Calculated properties

| Formula | Case | Theory | Result |
|---|---|---|---|
| [Ti(C₈H₅O₄)(OH)₃(H₂O)₂] (solvent: water) | distorted octahedral, singlet, ligand bound by 1 carboxyl O, protonated at carboxyl O; ligand, in any protonation state: phthalate | ωB97M-V/SMD//B3LYP-D4 with no outer waters | Ti–O(carboxy) WBI 0.40; lowest Ti–OH WBI 0.93; highest WBI among the Ti–OH bonds 1.08; minimum titanium–water Wiberg bond index 0.24; largest Wiberg index between titanium and any aqua ligand 0.25 |
| aqueous [TiO(C2H3O2)(OH)2(H2O)2]⁻ | distorted octahedral, singlet, ligand bound by 1 carboxyl O; ligand, in any protonation state: acetate | ωB97M-V/SMD//B3LYP-D4 with no outer waters | Ti–O(carboxy) WBI 0.37; Wiberg index of the titanium–oxo bond 1.82; lowest Ti–OH WBI 0.72; highest WBI among the Ti–OH bonds 0.76; minimum titanium–water Wiberg bond index 0.11; largest Wiberg index between titanium and any aqua ligand 0.25 |
| dication [TiO(C₂H₂O₄)(H₂O)₄]²⁺ in water | distorted octahedral, singlet, ligand bound by 1 carboxyl O, protonated at carboxyl O ×2; ligand, in any protonation state: oxalate | ωB97M-V/SMD//B3LYP-D4 with no outer waters | Ti–O(carboxy) WBI 0.13; Wiberg index of the titanium–oxo bond 2.14; minimum titanium–water Wiberg bond index 0.38; largest Wiberg index between titanium and any aqua ligand 0.44 |